Simulation summary

BLYP run on TiMo (space group C2/m), under uniaxial strain of +0.75% in the [001] direction finished: electronic density of states near the Fermi level (within about 0.2 eV) = 1.335 states/eV per atom
PBE run on HgZnBiI (space group P3m1) finished: average volume per atom = 38 Å³/atom
LDA run on ordered Ga₁.₅Al₀.₅BN₃ (space group Cm) finished: formation energy from the elements = -0.8 eV atom⁻¹
r²SCAN run on ordered HfSn₀.₅Si₀.₅O₄ (space group Pmmm) finished: average volume per atom = 11 Å³/atom